Calculated properties

We ran r²SCAN on rhombohedral ordered Sc0.25Ga0.5Al0.25N (space group R-3m) (on the lattice of ScIn2AlN4) and found that its mean distance to the nearest neighbour is 2.223 Å and its mean distance from the Ga site to its 6 nearest neighbours is 2.244 Å.
We ran BEEF-vdW on orthorhombic scandium monogermanide (space group Cmcm) and found that its volume is 19 Å³/atom.